Calculated properties

According to r²SCAN+rVV10, a T-phase (P42/nmc) HfO2 (101) film with 6 layers of metal ions and vacuum on both sides (bare slab with 2 Lu replacing Hf in the second cation layer and 1 oxygen vacancy per 45 Å² in-plane cell, indices in the 3.6 × 3.6 × 5.2 Å basis) (remark: this method missed its lab check; the doped film is only metastable; includes the doped film's leaving its phase with the dopants in the middle) has an energy change on moving Lu from the film's middle to the site, negative if favorable of -0.100 eV per Lu.
At the r²SCAN+rVV10 level, a free-standing (001) slab of monoclinic (P21/c) ZrO2 with 6 cation layers (2×1 cell, bare, 2 Lu_Zr + 1 V_O per 54 Å² cell, dopants in the second cation layer) (remark: this method missed its lab check; includes a move of the O vacancy to the surface; the doped film is only metastable with the dopants in the middle) shows an energy change on moving Lu from the film's middle to the site, negative if favorable of -0.413 eV per Lu.
At the PBEsol on r²SCAN+rVV10 geometries level, an isolated TiO2(101) slab of 6 cation layers cleaved from bulk anatase (I41/amd) (2×1 cell, bare, 2 Lu_Ti + 1 V_O per 39 Å² cell, dopants in the second cation layer) (remark: the same calculation in r2SCAN+rVV10 missed its lab check) shows an energy change on moving Lu from the film's middle to the site, negative if favorable of 0.050 eV per Lu.